Computed values

gallium monophosphide (GaP), Au on the Ga site, charge -1, spin 1/2, about Cs symmetry, nucleus: P with 4 Ga at 2.36 to 2.38 Å, 3.85 Å from the atom with the most spin, mean of 2 alike
functional: r2SCAN on HSE06 geometries
remark: the isotropic part lacks core polarization
A_iso(³¹P): 44.8 MHz
³¹P anisotropic hyperfine coupling constant b (A∥ = a + 2b): 13.2 MHz